DFT results

1. orthorhombic AgBiIn [Immm, No. 71]: DFT (LDA) (remark: doubtful: it includes the strain energy of another functional's geometry) formation energy 0.05 eV atom⁻¹
2. monoclinic Co5Fe2Ni2Ru [Cm, No. 8]: MACE-MPA-0 (machine-learned potential) formation energy 0.06 eV atom⁻¹
3. triclinic Co4FeNi7 [P-1, No. 2]: DFT-PBEsol formation energy -0.02 eV atom⁻¹
4. rhombohedral Mo4TaTiW2 [R-3m, No. 166]: PET-OMat-S (machine-learned potential) formation energy -0.13 eV atom⁻¹